formula & space group & case & method & remark & result \\
\hline
PbZnBeTe3 & No. 9 & - & DD-RSH-CAM+SOC & - & computed VBM–CBM gap 1.17 eV \\
WTeSe4 & No. 10 & - & r2SCAN+rVV10 & - & DOS near E_F (about ±0.4 eV) 0.436 states/eV per atom; maximum zone-centre phonon frequency ω_max of the modelled cell 229.3 cm⁻¹ \\
ScCsSe2 & No. 164 & - & DFT (PBEsol) & - & average volume per atom 28.3 Å^3/atom \\
GaCo3Sc2 & No. 166 & - & WC & - & DOS near E_F (about ±0.2 eV) 1.200 states/eV per atom \\
LaHTeSe & Pm & - & rMGGAC & - & conduction-band effective mass 1.22 m₀ \\
InRuZr2 & No. 123 & P = 8 GPa & r2SCAN meta-GGA & - & volume change -5.671 % \\
Zn2Cd2SeTe3 & No. 160 & - & HSE06 hybrid DFT & - & computed VBM–CBM gap 1.06 eV \\
SnCuNi2 & No. 139 & - & PET-MAD-S 1.6 (machine-learned potential) & - & lowest zone-center optical phonon frequency (negative if imaginary) 139.7 cm⁻¹ \\
In2HgZnF10 & No. 2 & - & HSE06 hybrid DFT & - & average volume per atom 15.3 Å^3/atom \\
Al2ZnNiBa & No. 107 & - & HSE06 hybrid DFT & - & enthalpy of formation -0.23 eV atom⁻¹ \\
CuNb & No. 194 & - & HISS & without LO-TO splitting & highest-frequency Γ mode without LO–TO splitting 364 cm⁻¹ \\
Na2InGaS4 & I-4 & - & DFT (PBEsol) & - & elastic constant C13 30.19 GPa; elastic constant C33 26.84 GPa; elastic constant C44 18.53 GPa; Hill-averaged Poisson ratio 0.351; v_L (polycrystal) 3.873 km/s; transverse elastic wave velocity in the polycrystal 1.854 km/s \\
Zn6Au2CuNb3 & No. 65 & -2.4% strain applied along the [010] axis & DFT (PBEsol) & - & lowest zone-center optical phonon frequency (negative if imaginary) 46.26 cm⁻¹ \\
ZrTi2VGe2 & P4mm & - & r2SCAN meta-GGA & - & c-axis resistivity–mean free path product 20.29 10⁻¹⁶ Ω m² \\
CaGeF6 & No. 225 & - & PET-MAD-S 1.6+D3(BJ) (machine-learned potential) & - & enthalpy of formation -3.31 eV atom⁻¹ \\
Sr2CaI6 & P-62m & - & r2SCAN meta-GGA & doubtful & directional harmonic mean hole mass ⟨1/m_h*⟩⁻¹ 0.879 m₀ \\
CuAsS & No. 164 & -0.8% equibiaxial strain in (10-10) & r2SCAN meta-GGA & - & lowest zone-center optical phonon frequency (negative if imaginary) 55.65 cm⁻¹ \\
MoSeTe & P-3m1 & - & HSEsol & - & DOS near E_F (about ±0.2 eV) 0.313 states/eV per atom \\
Ba2V3O9 & P21 & +1% biaxial strain in the (001) plane & r2SCAN meta-GGA & - & maximum distance from Ba to its first-shell neighbors 3.199 angstrom; relative change in the (001) interplanar spacing -0.498 % \\
Pb3Mg2 & No. 166 & +2.4% [0001]/[11-20] shear strain & EAM (force field) & doubtful: it relaxed to a cell whose proportions differ from the given one's by over 8% & strain energy 0.573 meV/atom; shear stress τ 0.282 GPa \\
In2MnSc3 & No. 123 & - & r2SCAN meta-GGA & doubtful & enthalpy of formation -0.43 eV atom⁻¹ \\
CsNa2SbS4 & I-42m & - & DD-r2SCANH & - & computed VBM–CBM gap 4.75 eV \\
Hf2B & R-3m & - & HSE06 hybrid DFT & - & enthalpy of formation -0.51 eV atom⁻¹ \\
In2AlNAs2 & I-4m2 & - & HSE06 hybrid DFT & - & lowest zone-center optical phonon frequency (negative if imaginary) 70.72 cm⁻¹ \\